## wurtzite CdS, space group P6₃mc (No. 186), doped with Ga at 1.39% of the Cd sites (2.8×10^20 cm^-3), r2SCAN+rVV10-optimized lattice of the undoped material, ordered uncharged dopants
r2SCAN meta-GGA results
remark: not checked against measurements
change from spin-orbit coupling in the Fermi level's depth in the band (undoped host with as many electrons in rigid bands): -0.001 eV

## Zn2SnO4 (P4122) with Ti at 3.1×10²¹ cm⁻³ on 12.5% of Zn sites, neutral dopants in a periodic supercell, site with 6 O neighbours, lattice fixed at the undoped host's r2SCAN values
r2SCAN meta-GGA results
remark: not checked against measurements
change from spin-orbit coupling in the Fermi level's depth in the band (undoped host with as many electrons in rigid bands): -0.001 eV